DFT results

polar Pca2₁ HfO₂ with cation-site fractions of 3.12% Ba and 6.25% Nb, stress-free, one quasi-random Hf29Nb2BaO64 cell | r2SCAN+rVV10 | effective coordination number around Nb: 6.6 | average bond distance of Nb to its bonded neighbors: 2.050 Å | effective coordination number around Hf: 6.7 | average bond distance of Hf to its bonded neighbors: 2.131 Å | effective coordination number around Ba: 6.9 | average bond distance of Ba to its bonded neighbors: 2.482 Å
perovskite modification of NaNbO₃, stress-free, space group Cc | r2SCAN+rVV10 (remark: not checked against measurements; functionals give different space groups) | effective number of nearest neighbors around Nb: 5.4 | largest deviation of Nb from its ideal lattice site: 0.22 Å | largest deviation of O from its ideal lattice site: 0.40 Å
HfO₂:Nb,N (Pbcn, Nb cation fraction 3.12%, N anion fraction 1.56%), stress-free, one quasi-random Hf31NbO63N cell | r2SCAN+rVV10 | effective coordination number around Nb: 5.1 | average bond distance of Nb to its bonded neighbors: 1.987 Å | effective coordination number around Hf: 5.8 | average bond distance of Hf to its bonded neighbors: 2.081 Å | effective coordination number around O: 2.9 | average bond distance of O to its bonded neighbors: 2.080 Å
HfO₂:Nb,N (Pbcn, Nb cation fraction 6.25%, N anion fraction 3.12%), stress-free, one quasi-random Hf30Nb2O62N2 cell | r2SCAN+rVV10 | effective coordination number around Nb: 5.1 | average bond distance of Nb to its bonded neighbors: 1.986 Å | effective coordination number around Hf: 5.8 | average bond distance of Hf to its bonded neighbors: 2.082 Å | effective coordination number around O: 2.9 | average bond distance of O to its bonded neighbors: 2.079 Å